Computed values

An In atom (bonded to 4 O; to 5 O without the defect; 2.88 Å from the defect) at an O vacancy (charge 0; the missing O was bonded to 3 In and 1 Zn; nearest metals In at 1.7 Å, Zn at 2.0 Å, In at 2.5 Å, In at 2.9 Å and In at 2.9 Å) in amorphous InGaZnO4 of low density (5.53 g/cm³) was studied in r2SCAN (remark: such values missed their lab check, which had only other elements; a learned potential made the glass; the sign means little, as η is near 1), where its ¹¹⁵In nuclear quadrupole coupling constant (C_Q) equals -219 MHz and its EFG asymmetry parameter η equals 0.98.